First-principles data

With RPBE ΔSCF on r2SCAN+rVV10 geometries, we obtain for a Cl atom (bonded to 3 Mo of the surface) of the adsorbed product of the step HfCl4 → HfCl3* + Cl* on Mo(110) (clean surface) (areal coverage of 0.89 per square nanometer) (remark: not checked against measurements; the product may have lower forms) a Cl 2p3/2 binding energy plus the adsorbate-free surface's work function minus the 2p3/2 binding energy of Cl bonded to Hf in gaseous HfCl4 of -2.16 eV.
Calculations on a Cl atom (bonded to Zr; one of 2 alike) of intact adsorbed ZrCl4 on Al(111) (clean surface) (areal coverage of 0.91 per square nanometer) with PBEsol ΔSCF on r2SCAN+rVV10 geometries (remark: not checked against measurements) yield a Cl 2p3/2 binding energy plus the adsorbate-free surface's work function minus the 2p3/2 binding energy of Cl bonded to Zr in gaseous ZrCl4 of -3.56 eV.
With r2SCAN ΔSCF on r2SCAN+rVV10 geometries, we obtain for a Cl atom (bonded to Si; accepting an H bond from O; one of 3 alike) of intact adsorbed SiCl4 on amorphous HfO2 with 6.7 OH per nm² (coverage 0.84 per nm²) (remark: not checked against measurements; one small patch, and a learned potential made the glass; at best metastable, as a reacted form is lower) a chemical shift ΔEb of the chlorine 2p3/2 binding energy relative to chlorine bonded to silicon in SiCl4 vapour of -3.79 eV, a Cl 2p3/2 XPS shift due to initial-state effects, relative to Si-bound Cl in SiCl4 vapor of -2.42 eV and a final-state contribution to the Cl 2p3/2 core-level shift relative to Cl bonded to Si in gas-phase SiCl4 of -1.37 eV.
With r2SCAN ΔSCF on r2SCAN+rVV10 geometries, we obtain for a Cl atom (bonded to B, and to Ti of the surface; one of 3 alike) of intact adsorbed BCl3 on bare TiSi2 (001) substrate (C54 phase) (areal coverage of 0.64 per square nanometer) (remark: not checked against measurements; the thin slab distorts; the surface is metastable, as it has a lower form) a Cl 2p3/2 binding energy plus the adsorbate-free surface's work function minus the 2p3/2 binding energy of Cl bonded to B in gaseous BCl3 of -3.13 eV, an initial-state contribution to the Cl 2p3/2 core-level shift relative to Cl bonded to B in gas-phase BCl3, with the work function of the adsorbate-free surface added of -0.40 eV and a final-state term of ΔBE(Cl 2p3/2) vs. Cl bonded to B in gas-phase BCl3, after adding the work function Φ of the adsorbate-free surface of -2.73 eV.